PBEsol predicts that trigonal Nb$_{2}$C (P$\bar{3}$m1) has a resistivity at 300 K of a square wire 8 nm wide of 60.0 μΩ cm.
PBEsol predicts that tetragonal Pd$_{5}$InAs (P4/mmm) has a resistivity at 300 K of a square wire 8 nm wide of 37.3 μΩ cm.
PBEsol gives tetragonal YB$_{2}$C$_{2}$ (P4/mbm) a resistivity at 300 K of a square wire 8 nm wide of 31.2 μΩ cm.
PBEsol predicts that orthorhombic DyAlB$_{4}$ (Cmmm) has a resistivity at 300 K of a square wire 8 nm wide of 17.5 μΩ cm.
PBEsol predicts that Ca2Cu9Au (Pmmm) has a resistivity at 300 K of a square wire 8 nm wide of 11.2 μΩ cm.
PBEsol predicts that tetragonal KCu$_{4}$S$_{3}$ (P4/mmm) has a resistivity at 300 K of a square wire 8 nm wide of 70.4 μΩ cm.
PBEsol predicts that tetragonal Mg$_{4}$PdCu (I422) has a resistivity at 300 K of a square wire 8 nm wide of 18.4 μΩ cm.
PBEsol gives hexagonal Cr$_{9}$C$_{7}$N$_{2}$ (P$\bar{6}$m2) a resistivity at 300 K of a square wire 8 nm wide of 12.5 μΩ cm.
PBEsol predicts that rhombohedral ScTi$_{2}$B$_{4}$C (R$\bar{3}$m) has a resistivity at 300 K of a square wire 8 nm wide of 24.4 μΩ cm.
PBEsol predicts that trigonal Ti$_{4}$B$_{2}$C$_{2}$O (P$\bar{3}$m1) has a resistivity at 300 K of a square wire 8 nm wide of 26.4 μΩ cm.
PBEsol gives Cu6AlSi (Pmm2) a resistivity at 300 K of a square wire 8 nm wide of 11.9 μΩ cm.
PBEsol gives rhombohedral Ca$_{2}$YCu$_{2}$Si$_{2}$S (R$\bar{3}$m) a resistivity at 300 K of a square wire 8 nm wide of 29.0 μΩ cm.
PBEsol gives tetragonal DyCuAu (I4mm) a resistivity at 300 K of a square wire 8 nm wide of 28.3 μΩ cm.
PBEsol predicts that tetragonal Rb$_{5}$O (P4/mbm) has a resistivity at 300 K of a square wire 8 nm wide of 30.6 μΩ cm.
PBEsol predicts that orthorhombic Ca$_{3}$MgPd$_{2}$Ag (Cmcm) has a resistivity at 300 K of a square wire 8 nm wide of 22.8 μΩ cm.
PBEsol predicts that trigonal CuPdTe$_{2}$ (P$\bar{3}$m1) has a resistivity at 300 K of a square wire 8 nm wide of 26.9 μΩ cm.